Computed values

Q: What does r²SCAN give for orthorhombic Ti3ZnO [Cmcm]?
A: The γ (most stable face and termination) is 1.83 J/m2 and the work function ϕ of the energetically favoured termination of the easiest-to-form crystal face is 3.86 eV.

Task: estimate the r2SCAN+rVV10 result for cubic Zr3GeTe3 [I4_132].
Answer: γ (most stable face and termination) 0.73 J/m2 and work function ϕ of the energetically favoured termination of the easiest-to-form crystal face 4.41 eV

Q: What does r²SCAN give for rhombohedral Sc2BiS [R-3m]?
A: The γ (most stable face and termination) is 0.46 J/m2 and the work function ϕ of the energetically favoured termination of the easiest-to-form crystal face is 3.61 eV.

Task: estimate the r2SCAN+rVV10 result for trigonal InSb4Te7 [P-3m1].
Answer: γ (most stable face and termination) 0.15 J/m2 and work function ϕ of the energetically favoured termination of the easiest-to-form crystal face 4.66 eV

Task: estimate the r²SCAN result for rhombohedral Zr4C3N [R-3m].
Answer: γ (most stable face and termination) 1.65 J/m2 and work function ϕ of the energetically favoured termination of the easiest-to-form crystal face 3.28 eV

Task: estimate the r²SCAN result for hexagonal UPtSn [P-62m].
Answer: γ (most stable face and termination) 0.95 J/m2 and work function ϕ of the energetically favoured termination of the easiest-to-form crystal face 4.57 eV

Task: estimate the r2SCAN+rVV10 result for trigonal SbTe [P-3m1].
Answer: γ (most stable face and termination) 0.14 J/m2

Task: estimate the r2SCAN+rVV10 result for TiTeS [P-3m1].
Answer: γ (most stable face and termination) 0.31 J/m2 and work function ϕ of the energetically favoured termination of the easiest-to-form crystal face 4.80 eV

Task: estimate the r²SCAN result for Lu4Ni2PbGe4 [C2/m].
Answer: γ (most stable face and termination) 0.67 J/m2 and work function ϕ of the energetically favoured termination of the easiest-to-form crystal face 3.99 eV

Task: estimate the r²SCAN result for hexagonal Zr10Ga3Bi3 [P-62m].
Answer: γ (most stable face and termination) 0.68 J/m2 and work function ϕ of the energetically favoured termination of the easiest-to-form crystal face 3.97 eV

Task: estimate the r²SCAN result for Sc2HfN3 [P-3m1].
Answer: γ (most stable face and termination) 1.52 J/m2 and work function ϕ of the energetically favoured termination of the easiest-to-form crystal face 2.02 eV

Q: What does r²SCAN give for tetragonal CaMnRuGe2 [I-4m2]?
A: The γ (most stable face and termination) is 0.77 J/m2 and the work function ϕ of the energetically favoured termination of the easiest-to-form crystal face is 2.48 eV.

Q: What does r²SCAN give for orthorhombic ZrTi2O [Cmmm]?
A: The γ (most stable face and termination) is 1.96 J/m2 and the work function ϕ of the energetically favoured termination of the easiest-to-form crystal face is 3.64 eV.

Q: What does r²SCAN give for Ti2ZnN MAX phase?
A: The γ (most stable face and termination) is 1.53 J/m2 and the work function ϕ of the energetically favoured termination of the easiest-to-form crystal face is 4.48 eV.

Q: What does r2SCAN+rVV10 give for ScPtZn [Cmcm]?
A: The γ (most stable face and termination) is 1.56 J/m2 and the work function ϕ of the energetically favoured termination of the easiest-to-form crystal face is 3.88 eV.

Task: estimate the r²SCAN result for orthorhombic Ta5Ru3 [Cmmm].
Answer: γ (most stable face and termination) 2.42 J/m2 and work function ϕ of the energetically favoured termination of the easiest-to-form crystal face 4.59 eV

Task: estimate the r2SCAN+rVV10 result for tetragonal LaSbTe [P4/nmm].
Answer: γ (most stable face and termination) 0.48 J/m2 and work function ϕ of the energetically favoured termination of the easiest-to-form crystal face 5.53 eV

Task: estimate the r2SCAN+rVV10 result for Ba3Ag4Bi4 [Immm].
Answer: γ (most stable face and termination) 0.56 J/m2

Task: estimate the r2SCAN+rVV10 result for hexagonal Nb3SbTe3 [P6_3/m].
Answer: γ (most stable face and termination) 0.59 J/m2

Q: What does r2SCAN+rVV10 give for orthorhombic Cu2GeTe3 [Imm2]?
A: The γ (most stable face and termination) is 0.32 J/m2 and the work function ϕ of the energetically favoured termination of the easiest-to-form crystal face is 4.28 eV.

Q: What does r2SCAN+rVV10 give for rhombohedral InGeTe2 [R-3m]?
A: The γ (most stable face and termination) is 0.29 J/m2 and the work function ϕ of the energetically favoured termination of the easiest-to-form crystal face is 4.78 eV.

Q: What does r²SCAN give for Hf3SiC [Cmcm]?
A: The γ (most stable face and termination) is 1.93 J/m2 and the work function ϕ of the energetically favoured termination of the easiest-to-form crystal face is 4.07 eV.

Task: estimate the r²SCAN result for hexagonal Zr3Al3C5 [P6_3/mmc].
Answer: γ (most stable face and termination) 1.66 J/m2 and work function ϕ of the energetically favoured termination of the easiest-to-form crystal face 4.34 eV

Task: estimate the r2SCAN+rVV10 result for tetragonal MnPd6Bi [P4/mmm].
Answer: γ (most stable face and termination) 1.02 J/m2